DFT results

Q: What does r2SCAN+rVV10 give for BiAl4Sb3 in P-43m?
A: The bulk elastic modulus is 55 GPa.

Q: What does DFT-r2SCAN give for NiLa2SrS2 in Cmcm?
A: The bulk elastic modulus is 60 GPa.

Task: estimate the DFT-r2SCAN result for MoMn4N5 in R3m.
Answer: bulk elastic modulus 222 GPa

Task: estimate the DFT-PBEsol result for pseudobrookite Ti2MgO5.
Answer: bulk elastic modulus 172 GPa
When it is measured, the bulk modulus is 158 GPa (karrooite, pseudobrookite type, disordered cations, isothermal, K' fixed at 4, high-pressure X-ray diffraction).

Q: What does DFT-r2SCAN give for Nb2WRe5N12 in P321?
A: The bulk elastic modulus is 252 GPa.

Task: estimate the r2SCAN+rVV10 result for GdAg14Cd6GaSn6Te14Se14 in P1.
Answer: bulk elastic modulus 43 GPa

Q: What does DFT-r2SCAN give for LiYSnWO6 in P21?
A: The bulk elastic modulus is 66 GPa.

Task: estimate the DFT-r2SCAN result for Zr15WN16 in Im-3m.
Answer: bulk elastic modulus 270 GPa

Task: estimate the r2SCAN+rVV10 result for Al3GaAs4 in P-43m.
Answer: bulk elastic modulus 77 GPa

Q: What does DFT-r2SCAN give for MgCaS2 in Pmmn?
A: The bulk elastic modulus is 69 GPa.

Q: What does r2SCAN+rVV10 give for Zn3CdSb2N6 in P2_1?
A: The bulk elastic modulus is 144 GPa.

Q: What does DFT-r2SCAN give for Al3InP4 in P-43m?
A: The bulk elastic modulus is 84 GPa.

Q: What does DFT-PBEsol give for Hf2La2O7 pyrochlore?
A: The bulk elastic modulus is 174 GPa.

Task: estimate the DFT-r2SCAN result for Sc3Ti2Ge3 in Cmcm.
Answer: bulk elastic modulus 97 GPa

Q: What does DFT-r2SCAN give for TiPa2La2N5 in Immm?
A: The bulk elastic modulus is 140 GPa.

Task: estimate the r2SCAN+U+rVV10 result for HfTaMoO6 in P21/c.
Answer: bulk elastic modulus 207 GPa

Q: What does DFT-r2SCAN give for AlNi15W2Sb2 in R-3m?
A: The bulk elastic modulus is 215 GPa.

Q: What does DFT-r2SCAN give for Ta2Co3Si2 in R3m?
A: The bulk elastic modulus is 224 GPa.

Task: estimate the DFT-r2SCAN result for Pa2Th2O9 in P-3m1.
Answer: bulk elastic modulus 204 GPa

Task: estimate the DFT-r2SCAN result for AuTa3 in P4mm.
Answer: bulk elastic modulus 207 GPa

Task: estimate the DFT-r2SCAN result for MgZn2Be2Te5 in C2.
Answer: bulk elastic modulus 50 GPa

Task: estimate the DFT-r2SCAN result for Al3ScO6 in Pna2_1.
Answer: bulk elastic modulus 182 GPa

Q: What does DFT-r2SCAN give for RuReB3 in P6_3mc?
A: The bulk elastic modulus is 336 GPa.

Task: estimate the DFT-r2SCAN result for Mn4Li2KRbAs4 in Pmma.
Answer: bulk elastic modulus 31 GPa

Q: What does DFT-r2SCAN give for CdSiO3 in P-1?
A: The bulk elastic modulus is 118 GPa.

Task: estimate the r2SCAN+rVV10 result for Hf4Sb2Te3S8 in P3.
Answer: bulk elastic modulus 22 GPa

Q: What does DFT-r2SCAN give for ZnZrGe in Pnma?
A: The bulk elastic modulus is 123 GPa.

Q: What does r2SCAN+rVV10 give for Nb4LuSe8 in P6_3/mmc?
A: The bulk elastic modulus is 69 GPa.

Task: estimate the DFT-r2SCAN result for NdNaO2 in I4_1/amd.
Answer: bulk elastic modulus 93 GPa

Q: What does r2SCAN+rVV10 give for Ga3Co in P4_2/mnm?
A: The bulk elastic modulus is 118 GPa.

Q: What does DFT-r2SCAN give for NaSrWReO8 in I-4?
A: The bulk elastic modulus is 50 GPa.

Q: What does DFT-r2SCAN give for ZrSrN2 in R-3m?
A: The bulk elastic modulus is 162 GPa.